DFT results

According to G0W0 with spin-orbit coupling, ordered Mg₀.₈Hg₀.₂S in Cmc2₁, no. 36 has a theoretical E_gap of 3.94 eV.

According to r2SCANh, Al₁₈In₁₇BP₃₆ in Pm, no. 6 has a theoretical E_gap of 2.32 eV.

At the r2SCAN+rVV10 level, GeP4Se8 in F-43m shows a theoretical E_gap of 0.27 eV.

At the an optimally tuned hybrid with spin-orbit coupling level, Al₂PbO₄ in Ama2, no. 40 shows a theoretical E_gap of 6.11 eV.

According to evGW0, YAsTe in Pnma, no. 62 has a theoretical E_gap of 0.61 eV.

At the HSE06 level, AgMg2InS4 in I-42m shows a theoretical E_gap of 2.85 eV.

According to r2SCAN, La2CuIn3 in P3m1 has a theoretical E_gap of 0.00 eV.

According to r2SCANh, SnGa₈Zn₁₅Ag₈S₃₂ in I-4, no. 82 has a theoretical E_gap of 1.77 eV.

According to r2SCAN, Mg₅DySb₄ in P-3m1, no. 164 (remark: 4f levels left out) has a theoretical E_gap of 0.00 eV.

According to DD-r2SCANH with spin-orbit coupling, Nb₈Ga₇BiO₃₂ in Cm, no. 8 has a theoretical E_gap of 4.56 eV.

At the HSE06 level, AgN₂O₆ in C2/c, no. 15 shows a theoretical E_gap of 1.54 eV.

At the HSE06 level, Sr24Hf5ZrO36 in P-3 shows a theoretical E_gap of 5.32 eV.